Calculated properties

Within transition-state theory on rev-vdW-DF2//r2SCAN+rVV10, the reaction [C6H5N]H* + MoOCl4 → [C6H5N]MoCl4(OH)* at a full inhibitor layer of aniline (bound by aniline → C6H6N* + ½ H2; 2.7 per nm²) on bare W(110) (1.48 nm² cell, gas at 10 Pa) (remark: not checked against measurements; with estimated vibrations) is found to have an Arrhenius Ea of the reaction from the adsorbed state at 400 °C of 0.98 eV, a decadic logarithm of the rate coefficient in s⁻¹ for reaction out of the adsorbed state at 400 °C of 5.9, a log10 of the backward rate constant (s⁻¹) at 400 °C of 11.1 and a log10 of the forward rate per site in s⁻¹ at 400 °C, ignoring the reverse reaction of 4.1. Within transition-state theory on HSE06-D3(BJ)//r2SCAN+rVV10, the reaction HfCp(NMe2)3 → Hf(C5H5)(NMe2)2* + NMe2* (HfCp(NMe2)3 = (cyclopentadienyl)tris(dimethylamido)hafnium) on bare amorphous HfO2 (1.19 nm² cell, gas at 10 Pa) (remark: r2SCAN+rVV10 missed its lab check on sticking probabilities; crowded by its periodic images; one patch of a glass that a learned potential made) is found to have an Arrhenius Ea of the reaction from the adsorbed state at 250 °C of 0.33 eV and a decadic logarithm of the rate coefficient in s⁻¹ for reaction out of the adsorbed state at 250 °C of 10.5.